First-principles data

Q: What does HSE06 give for Br2 F2 Pb1 Sn1 (space group Pm, no. 6) (remark: doubtful: it includes the strain energy of another functional's geometry)?
A: The energy of mixing from SnFBr and PbFBr in the P21/m structure is 0.265 meV/atom.